Calculated properties

At the HSE12s+SOC level, Mg4PdGa in I422 shows a near-Fermi-level density of states (DOS, window half-width ≈ 0.2 eV) of 0.281 states/eV per atom. According to r2SCAN, Ge6SiC in P3m1 has a V/N of 19.7 Å3/atom. At the GFN1-xTB (tight binding) level, ordered GaP0.6As0.4 in Imm2 shows an elastic Debye temperature θ_D of 335.4 K. At the r2SCAN level, BaBi2O6 in P-31m shows a V/N of 17.5 Å3/atom. According to HSE06, BeHgCdSe3 in Imm2 has a computed bandgap energy of 1.33 eV. According to LDA, Sn7Sb in I-42m (remark: without LO-TO splitting) has a maximum zone-center phonon frequency (no LO-TO splitting) of 136 cm⁻¹. According to r2SCAN, ordered Ta0.5Nb1.5Ni in Fmm2 has a mass density of 10.27 g cm⁻³, a mean nearest-neighbour (NN) spacing of 2.563 angstrom, a unit cell dimension a of 4.853 angstrom, a lattice parameter b of 8.723 angstrom, a cell parameter along the c axis of 8.816 angstrom and a Nb-site bond length averaged over the 15 nearest neighbours of 2.988 angstrom. At the rev-vdW-DF2 level, Zr2InN MAX phase shows a near-Fermi-level density of states (DOS, window half-width ≈ 0.2 eV) of 0.413 states/eV per atom.